We ran PET-OMat-S (machine-learned potential) on PtMn2Fe in P4/mmm, no. 123 and found that its Hill shear modulus is 79.43 GPa, its aggregate Young's modulus Y (VRH) is 190.5 GPa, its elastic constant C11 is 148.9 GPa, its elastic constant C12 is 37.49 GPa, its elastic constant C13 is 97.06 GPa and its elastic constant C33 is 301.7 GPa.

We ran PET-MAD-S 1.6 (machine-learned potential) on Cs3NaSe in Pm-3m and found that its Hill shear modulus is 2.56 GPa, its aggregate Young's modulus Y (VRH) is 6.80 GPa, its elastic constant C11 is 17.06 GPa, its elastic constant C12 is 1.46 GPa, its elastic constant C44 is 0.93 GPa and its Poisson's ratio (Voigt–Reuss–Hill average) is 0.330.

When SnAg2STe2 in Cmc2_1, no. 36 is calculated with PET-OMat-S (machine-learned potential), the Hill shear modulus is 11.58 GPa, the aggregate Young's modulus Y (VRH) is 31.65 GPa, the Poisson's ratio (Voigt–Reuss–Hill average) is 0.366, the speed of sound (longitudinal, polycrystalline) is 3.140 km s⁻¹, the polycrystalline shear wave velocity is 1.443 km s⁻¹ and the θ_D from the mean sound velocity is 154.2 K.

We ran SevenNet-l3i5 (machine-learned potential) on CaTa2O6 in P4/mmm and found that its Hill shear modulus is 87.22 GPa, its aggregate Young's modulus Y (VRH) is 227.9 GPa, its elastic constant C11 is 409.2 GPa, its elastic constant C12 is 53.95 GPa, its elastic constant C13 is 105.1 GPa and its elastic constant C33 is 423.0 GPa.

When Ba2Al3Sn in Pmm2 is calculated with PET-OMat-S (machine-learned potential), the Hill shear modulus is 27.57 GPa, the aggregate Young's modulus Y (VRH) is 65.89 GPa, the Poisson's ratio (Voigt–Reuss–Hill average) is 0.195, the speed of sound (longitudinal, polycrystalline) is 4.232 km s⁻¹, the polycrystalline shear wave velocity is 2.605 km s⁻¹ and the θ_D from the mean sound velocity is 268.7 K.

We ran PET-OMat-S (machine-learned potential) on BiLi2NaI6 in R3, no. 146 and found that its Hill shear modulus is 6.56 GPa, its aggregate Young's modulus Y (VRH) is 17.12 GPa, its elastic constant C11 is 24.12 GPa, its elastic constant C12 is 10.65 GPa, its elastic constant C13 is 9.39 GPa and its elastic constant C33 is 24.15 GPa.

We ran MACE-MPA-0 (machine-learned potential) on MgGa4 in I4/m and found that its Hill shear modulus is 8.20 GPa, its aggregate Young's modulus Y (VRH) is 23.20 GPa, its elastic constant C11 is 51.13 GPa, its elastic constant C12 is 39.19 GPa, its elastic constant C13 is 43.54 GPa and its elastic constant C33 is 54.67 GPa.

We ran GGA-PBEsol on Pt4SeS3 in I-42m, no. 121 and found that its Hill shear modulus is 30.36 GPa, its aggregate Young's modulus Y (VRH) is 84.96 GPa, its highest zone-center phonon frequency of the computed cell is 445.2 cm-1, its PtS–PtSe mixing energy (P42/mmc endmembers as reference) is 16.24 meV per atom and its Poisson's ratio (Voigt–Reuss–Hill average) is 0.399.

When Zn4Hg4Se7S in P1, no. 1 is calculated with MACE-MPA-0 (machine-learned potential), the Hill shear modulus is 17.94 GPa, the aggregate Young's modulus Y (VRH) is 47.90 GPa, the highest zone-center phonon frequency of the computed cell is 265.4 cm-1, the HgZnS2–HgZnSe2 mixing energy (Pna21 endmembers as reference) is 2.130 meV per atom, the Poisson's ratio (Voigt–Reuss–Hill average) is 0.335 and the speed of sound (longitudinal, polycrystalline) is 3.352 km s⁻¹.

We ran HSE on LiAgO in Cmmm and found that its Hill shear modulus is 39.26 GPa, its aggregate Young's modulus Y (VRH) is 101.4 GPa, its highest zone-center phonon frequency of the computed cell is 614.8 cm-1, its Poisson's ratio (Voigt–Reuss–Hill average) is 0.291, its speed of sound (longitudinal, polycrystalline) is 4.745 km s⁻¹ and its polycrystalline shear wave velocity is 2.577 km s⁻¹.

We ran SevenNet-l3i5 (machine-learned potential) on Ga2MgTe3Se in P1, no. 1 and found that its Hill shear modulus is 14.41 GPa, its aggregate Young's modulus Y (VRH) is 36.74 GPa, its Poisson's ratio (Voigt–Reuss–Hill average) is 0.275, its speed of sound (longitudinal, polycrystalline) is 3.157 km s⁻¹, its polycrystalline shear wave velocity is 1.758 km s⁻¹ and its θ_D from the mean sound velocity is 183.9 K.

We ran MACE-MPA-0 (machine-learned potential) on AgYNa2I2Br4 in P1, no. 1 and found that its Hill shear modulus is 4.71 GPa, its aggregate Young's modulus Y (VRH) is 12.36 GPa, its highest zone-center phonon frequency of the computed cell is 190.2 cm-1, its Poisson's ratio (Voigt–Reuss–Hill average) is 0.312, its speed of sound (longitudinal, polycrystalline) is 2.124 km s⁻¹ and its polycrystalline shear wave velocity is 1.110 km s⁻¹.

We ran PET-OMat-S (machine-learned potential) on ZrTi3B4 in Pmm2 and found that its Hill shear modulus is 143.6 GPa, its aggregate Young's modulus Y (VRH) is 339.8 GPa, its Poisson's ratio (Voigt–Reuss–Hill average) is 0.183, its speed of sound (longitudinal, polycrystalline) is 8.567 km s⁻¹, its polycrystalline shear wave velocity is 5.335 km s⁻¹ and its θ_D from the mean sound velocity is 776.8 K.

We ran MACE-MPA-0 (machine-learned potential) on BiCa2Sb2 in Immm, no. 71 and found that its Hill shear modulus is 17.94 GPa, its aggregate Young's modulus Y (VRH) is 46.65 GPa, its Poisson's ratio (Voigt–Reuss–Hill average) is 0.300, its speed of sound (longitudinal, polycrystalline) is 3.326 km s⁻¹, its polycrystalline shear wave velocity is 1.777 km s⁻¹ and its θ_D from the mean sound velocity is 187.8 K.

When GaZn2AgTe4 in I-42m, no. 121 is calculated with MACE-MPA-0 (machine-learned potential), the Hill shear modulus is 16.99 GPa, the aggregate Young's modulus Y (VRH) is 44.74 GPa, the elastic constant C11 is 54.45 GPa, the elastic constant C12 is 33.97 GPa, the elastic constant C13 is 34.01 GPa and the elastic constant C33 is 53.00 GPa.

We ran GGA-PBEsol on SrCaTi2F10 in C2 and found that its Hill shear modulus is 27.08 GPa, its aggregate Young's modulus Y (VRH) is 72.03 GPa, its highest zone-center phonon frequency of the computed cell is 572.8 cm-1, its largest single-site spin moment (m_max) is 0.730 μ_B, its CaTiF5–SrTiF5 mixing energy (C2/c endmembers as reference) is 1.627 meV per atom and its Poisson's ratio (Voigt–Reuss–Hill average) is 0.330.